Computed values

formula, symmetry, system, functional, distance between the Sc-N neighbours that the load stretches most (at 0% tensile strain) [Å], distance between the Sc-N neighbours that the load stretches most (at 1% tensile strain) [Å], distance between the Sc-N neighbours that the load stretches most (at 2.5% tensile strain) [Å], distance between the Sc-N neighbours that the load stretches most (at 5% tensile strain) [Å], distance between the Sc-N neighbours that the load stretches most (at 7.5% tensile strain) [Å]
NSc, Fm-3m, "under uniaxial tension along [111], all other stress components relaxed", DFT (r2SCAN), 2.249, 2.254, 2.262, 2.277, 2.293